Q: What does PBEsol give for K2Be2PAs in P-6m2?
A: The ΔE$_f$ is -0.40 eV atom⁻¹.

Q: What does vdW-DF-C09 give for rhombohedral Pd1 Sr1 in R-3m?
A: The ΔE$_f$ is -0.47 eV atom⁻¹.